First-principles data

- FeCoPdMn [Pmmm, No. 47]: GGA-PBEsol (remark: doubtful) density of states within about 0.2 eV of the Fermi level 0.833 states/eV per atom
- Ag6ZnSi [Pmm2, No. 25]: GGA-PBE longest distance from Zn to its first shell of neighbours 3.019 Å
- Pb2CoReO6 [I4/m]: r²SCAN (remark: doubtful) density of states within about 0.2 eV of the Fermi level 0.313 states/eV per atom, spin polarisation near the Fermi level -98.22 %, largest spin moment on one atom 2.583 μB
- ZrPbS4 [P3m1, No. 156]: GGA-PBE hole mass (harmonic mean over directions) 0.807 m_e
- HgCoO2 [R3m, No. 160]: DFT-LDA (remark: not the ground state) density of states within about 0.2 eV of the Fermi level 0.685 states/eV per atom, mean Fermi velocity 1.792 10⁵ m/s, spin polarisation near the Fermi level -12.11 %, largest spin moment on one atom 0.328 μB
- Al2Nb [P6/mmm, No. 191], with the lattice vectors of Al2Mo: RPBE density of states within about 0.2 eV of the Fermi level 0.548 states/eV per atom, mean Fermi velocity 4.644 10⁵ m/s
- CuZr [Cmcm, No. 63], (100) plane strained biaxially by +3%: MS2 density of states within about 0.2 eV of the Fermi level 0.995 states/eV per atom, mean Fermi velocity 2.413 10⁵ m/s
- GeC [P63/mmc], at 1.5 GPa: r²SCAN+D3(BJ) volume 15.4 Å³/atom
- Pd2RuIrGe2 [P-6m2, No. 187]: GGA-PBEsol density of states within about 0.2 eV of the Fermi level 0.732 states/eV per atom
- ordered CeSn0.5Si0.5O4 [I-4m2, No. 119], (110) plane strained biaxially by +2%: PBE0 theoretical band gap 3.57 eV
- ordered Mg0.25Cd0.25Zn0.5O [Amm2, No. 38], under uniaxial strain of -0.75% in the [010] direction: GGA-PBE lowest optical phonon at the zone centre (negative if imaginary) 52.45 cm⁻¹
- YScAl2N4 [C2/m, No. 12]: PET-OMAD-S (machine-learned potential) volume 10.5 Å³/atom
- IrPtNi2Si4 [Pm], +1% biaxial strain in the (100) plane: GGA-PBE lattice constant a 5.291 Å, lattice constant b 3.529 Å, lattice constant c 5.934 Å, density 9.248 g/cm³, mean distance to the nearest neighbour 2.375 Å, shortest distance from Ir to its first shell of neighbours 2.346 Å
- La3CoBr3 [Pm-3m, No. 221]: PET-OMat-S (machine-learned potential) shear modulus (Hill average) 23.69 GPa, Young's modulus (Hill average) 60.47 GPa, elastic constant C11 94.43 GPa, elastic constant C12 20.33 GPa, elastic constant C44 17.42 GPa, Poisson's ratio (Hill average) 0.276
- ScTaAg2Ga2 [Pmc21, No. 26]: r²SCAN volume 17.3 Å³/atom
- Hf3SiO8 [P2/m, No. 10]: GGA-PBE theoretical smallest direct gap 2.975 eV
- Ti2NbVSi4 [Pmmm, No. 47]: r²SCAN density 5.083 g/cm³, mean distance to the nearest neighbour 2.544 Å, lattice constant a 3.517 Å, lattice constant b 4.376 Å, lattice constant c 7.472 Å, mean distance from the Nb site to its 12 nearest neighbours 2.777 Å
- HfSnS2Te2, atomically thin sheet, +3% in-plane uniaxial strain perpendicular to the shortest lattice vector, other dimensions fixed: GGA-PBEsol theoretical band gap 0.00 eV
- BaTiO3 (BTO) [Pm-3m, No. 221], with the lattice vectors of PbTiO3: RPBE mean electron mass 0.55 m_e; vs measured: unstrained BaTiO3 (P4mm): electron mass 6.5 m_e
- ordered Sn0.25Ge0.5Si0.25O2 [Imm2, No. 44]: r²SCAN longest distance from Si to its first shell of neighbours 1.843 Å
- ScGe2SbS5 [P3m1]: rVV10 energy of formation -0.83 eV/atom
- NdMo6Te8 [R-3, No. 148], with the lattice vectors of NdMo6Se8: GGA-PBEsol net moment 0.21 μB/atom
- CuMg4As3 [P-6m2, No. 187], under an applied pressure of 4 GPa: SevenNet-0 (machine-learned potential) (remark: doubtful: it relaxed to a cell whose proportions differ from the given one's by over 8%) volume 19.5 Å³/atom
- Cr3Co3Ge2 [P-6m2]: GGA-PBEsol density of states within about 0.2 eV of the Fermi level 1.178 states/eV per atom
- ordered SnSe0.5Te0.5, atomically thin sheet, biaxial in-plane strain ε = +1%: PET-OMAD-S (machine-learned potential) energy relative to the unstrained cell 2.037 meV/atom, mean in-plane stress, positive in tension 0.674 N/m
- ordered InP0.5As0.5 [R3m, No. 160], under uniaxial strain of +3% in the [11-20] direction: GGA-PBEsol energy relative to the unstrained cell 5.577 meV/atom, uniaxial stress, positive in tension 2.232 GPa
- CuGeSb2Se5 [P3m1]: rev-vdW-DF2 density 6.112 g/cm³, mean distance to the nearest neighbour 2.740 Å, lattice constant a 3.949 Å, lattice constant c 15.58 Å, mean distance from the Se site to its first shell of neighbours 2.800 Å
- MgZnO2 [R-3m], -2.25% uniaxial strain along [0001]: PET-OMat-S+D3(BJ) (machine-learned potential) volume 9.5 Å³/atom
- Cs4BiTaF12 [P-3m1, No. 164]: SevenNet-0+D3(BJ) (machine-learned potential) energy of formation -2.94 eV/atom
- ordered Hf0.25Zr0.5Ti0.25N [P2/m, No. 10], (001) plane strained biaxially by +3.6%: PET-OMAD-S (machine-learned potential) volume 11.5 Å³/atom
- Mg2AsH [P4/mmm, No. 123]: r²SCAN volume 16.1 Å³/atom
- FePt2Ni9 [P4/mmm]: GGA-PBEsol net moment 0.80 μB/atom